telluronevskite (Bi3TeSe2) by r2SCAN+rVV10 → averaged Bi self-IFC 82 N/m, averaged Te self-IFC 76 N/m, averaged Se self-IFC 64 N/m
V2Sr2O7 (P-1) by r2SCAN → averaged Sr self-IFC 112 N/m, averaged V self-IFC 731 N/m, averaged O self-IFC 236 N/m
Mg(H2PO4)2·2H2O (P21/c) by r2SCAN+rVV10 → averaged Mg self-IFC 163 N/m, averaged H self-IFC 230 N/m, averaged P self-IFC 1068 N/m, averaged O self-IFC 448 N/m
GaAsO4 (I41md) by r2SCAN → averaged Ga self-IFC 317 N/m, averaged As self-IFC 508 N/m, averaged O self-IFC 284 N/m
Mo2La5O12 (P1) by r2SCAN+U → averaged La self-IFC 194 N/m, averaged Mo self-IFC 429 N/m, averaged O self-IFC 157 N/m
ZnCu2SiSeS3 (Cm) by r2SCAN → averaged Cu self-IFC 69 N/m, averaged Zn self-IFC 96 N/m, averaged Si self-IFC 260 N/m, averaged Se self-IFC 162 N/m, averaged S self-IFC 172 N/m
Cr3FeZn2O8 (R-3m) by r2SCAN+U → averaged Zn self-IFC 166 N/m, averaged Fe self-IFC 255 N/m, averaged Cr self-IFC 372 N/m, averaged O self-IFC 234 N/m
RhCuO2 (P6_3/mmc) by r2SCAN → averaged Cu self-IFC 174 N/m, averaged Rh self-IFC 505 N/m, averaged O self-IFC 281 N/m
Zn7Nb6 (R-3m) by r2SCAN → averaged Nb self-IFC 165 N/m, averaged Zn self-IFC 133 N/m
Ti2Ba5N6 (P-1) by r2SCAN → averaged Ba self-IFC 90 N/m, averaged Ti self-IFC 431 N/m, averaged N self-IFC 151 N/m
NiMg2H4 (C2/c) by r2SCAN → averaged Mg self-IFC 86 N/m, averaged Ni self-IFC 264 N/m, averaged H self-IFC 80 N/m
Cs2Ge2S5 (C2/c) by r2SCAN+rVV10 → averaged Cs self-IFC 28 N/m, averaged Ge self-IFC 272 N/m, averaged S self-IFC 134 N/m